Simulation summary

compound  symmetry  case  method  remark  result
K3NaMoWO8  P3m1  under uniaxial strain of +1% in the [11-20] direction, other dimensions fixed  MACE-MPA-0 (machine-learned potential)  doubtful: the cells may differ in a second way, such as a distortion that only some of them made, so their differences needn't come from the stated change  E_strain -0.821 meV atom⁻¹; σ (uniaxial, tension positive) -0.177 GPa
AgAlS2  P3m1  under biaxial strain of +1% in the (10-10) plane, other dimensions fixed  DFT-r2SCAN  -  E_strain 2.332 meV atom⁻¹; ⟨σ_∥⟩ (tension positive) 1.995 GPa
ThNBr  P4/nmm  -1% biaxial strain in the (001) plane  DFT-PBEsol  doubtful: it relaxed to a cell whose proportions differ from the given one's by over 8%  E_strain 1.789 meV atom⁻¹; ⟨σ_∥⟩ (tension positive) -1.379 GPa
RbBrF2  R-3m  -0.75% biaxial strain parallel to (0001)  SevenNet-l3i5 (machine-learned potential)  doubtful: it relaxed to a cell whose proportions differ from the given one's by over 8%  E_strain 0.159 meV atom⁻¹; ⟨σ_∥⟩ (tension positive) -0.123 GPa
InAl2N3  P-3m1  uniaxially strained by -0.8% along [11-20]  DFT-r2SCAN  -  E_strain 0.842 meV atom⁻¹; σ (uniaxial, tension positive) -3.289 GPa
anti-Ruddlesden–Popper Ca4Bi2O  -  shear strain of +4.5% between the [001] and [110] directions  DFT-PBEsol  -  E_strain 4.020 meV atom⁻¹; shear stress 1.122 GPa
Ag2CdSnSTe3  Cm  uniaxially strained by -2% along [010]  DFT-PBEsol  -  E_strain 1.604 meV atom⁻¹; σ (uniaxial, tension positive) -0.843 GPa
GaAl2BN4  I-4  under biaxial strain of -3% in the (001) plane, other dimensions fixed  SOGGA  -  E_strain 29.67 meV atom⁻¹; ⟨σ_∥⟩ (tension positive) -17.82 GPa
wurtzite CdS  P63mc  -2.25% uniaxial strain along [1-100]  PET-OMAD-S (machine-learned potential)  -  E_strain 1.827 meV atom⁻¹; σ (uniaxial, tension positive) -1.029 GPa
Fe6Al3VSi2  Cmmm  -0.8% uniaxial strain along [001]  PET-OMat-S (machine-learned potential)  -  E_strain 0.676 meV atom⁻¹; σ (uniaxial, tension positive) -2.382 GPa
β-SrGeP2O8  -  uniaxially strained by +1% along [010]  MACE-MPA-0+D3(BJ) (machine-learned potential)  -  E_strain 0.802 meV atom⁻¹; σ (uniaxial, tension positive) 2.067 GPa
diamond (C)  -  +3% biaxial strain parallel to (110)  DFT-PBEsol  -  E_strain 36.69 meV atom⁻¹; ⟨σ_∥⟩ (tension positive) 33.22 GPa